ωB97M-V/C-PCM//B3LYP-D4 with no outer waters and a literature proton hydration energy run on aqueous half-reaction [VOCl(OH)(H2O)2] + e⁻ ⇌ [VCl(OH)3(H2O)]⁻ (remark: the same calculation in ωB97M-V/SMD missed its lab check) finished: E°_red (vs. SHE) = 0.28 V